- MoB-type tungsten monoboride, dilute solid solution of rhodium: DFT (r2SCAN) E_sol(Rh_W) 0.45 eV, ΔH_sol(Rh on W site) at saturation 0.98 eV, change in supercell volume on replacing one tungsten atom with rhodium -0.3 Å3